Calculated properties

GGA-PBE gives a neutral v_{Ti} center in ordered Zr0.5Ti0.5N in R-3m (periodic cell with 32 atoms) a density of states within about 0.4 eV of the Fermi level of 0.317 states/eV per atom.